First-principles data

Formula  Symmetry  Functional  Result
tetragonal SrCa₂LaRh  No. 123  r2SCAN  energy of formation -0.30 eV per atom
tetragonal strontium hydride iodide  No. 129  r2SCAN+rVV10  elastic constant (C11) 65.1 GPa; elastic constant (C12) 16.2 GPa; elastic constant (C13) 18.8 GPa; elastic constant (C33) 16.7 GPa; elastic constant (C44) 20.1 GPa; elastic constant (C66) 26.0 GPa
tetragonal Ni₂RuAl₃  No. 123  r2SCAN  calculated band gap 0.00 eV
YZr5O12  P1  r2SCAN  hole mass (at 40° from the normal to the bc plane) 2.5 m_e; hole mass (at 35° from b) 4.0 m_e; hole mass (at 21° from the normal to the ab plane) 10 m_e
cubic Rb₂NaScCl₆  No. 225  r2SCAN+rVV10 shifted to the HSE06 gap  refractive index at long wavelengths 1.68; electronic permittivity 2.81; refractive index at 589 nm 1.70; Abbe number 38; onset of direct absorption at 1 per μm 5.66 eV; calculated onset above band gap 0.12 eV
rhombohedral BaPdAuZn  No. 160  r2SCAN  absorption of a small sphere in water (400 to 700 nm) 26 μm²/μm³; absorption of a small sphere in water (700 to 1350 nm) 6.0 μm²/μm³
V11CrB8  P2/m  r2SCAN  mean interband ε2 from 800 to 2500 nm 45
cubic Rh₇Ga  No. 225  r2SCAN  reflectance (450 nm) 71 %; reflectance (550 nm) 78 %; reflectance (633 nm) 81 %; reflectance (650 nm) 81 %
orthorhombic ZrPd₆Al₅  No. 65  r2SCAN  electrons per atom (filled shells, Zr 4d) 2.9; band centre from the Fermi level (filled shells, Zr 4d) -3.23 eV; electrons per atom (filled shells, Pd 4d) 9.3; band centre from the Fermi level (filled shells, Pd 4d) -4.07 eV; electrons per atom (filled shells, Al 3p) 2.2; band centre from the Fermi level (filled shells, Al 3p) -4.01 eV
tetragonal BaAgSn₃  No. 107  r2SCAN  states at Fermi level with spin-orbit coupling 0.25 per eV per atom
tetragonal Mg₃HfPt₁₂  No. 123  r2SCAN  mean Bader charge (Mg) 1.66 e; mean Bader charge (Hf) 2.00 e; mean Bader charge (Pt) -0.58 e
trigonal GdCrPoO₆  No. 163  r2SCAN  volume 13.2 Å³ per atom
orthorhombic SrY₅Ag₆  No. 65  r2SCAN  interband ε2 (0.5 eV) 69; interband ε2 (0.75 eV) 47; interband ε2 (1 eV) 21; interband ε2 (1.25 eV) 10; interband ε2 (1.5 eV) 6.1; interband ε2 (2 eV) 4.8
orthorhombic Sr₂EuCu₂GaO₇  No. 46  r2SCAN+U  magnetisation 0.41 T
orthorhombic Sc₅NiGa₂  No. 55  r2SCAN  reflectance (450 nm) 45 %; reflectance (550 nm) 45 %; reflectance (633 nm) 52 %; reflectance (650 nm) 52 %
hexagonal Ti₅Ga  No. 189  r2SCAN  absorption of a small sphere in water (400 to 700 nm) 13 μm²/μm³; absorption of a small sphere in water (700 to 1350 nm) 3.6 μm²/μm³